Calculated properties

TaFeSi2 in Immm; r2SCAN; ρλ along the worst axis: 36.8 ×10⁻¹⁶ Ω m²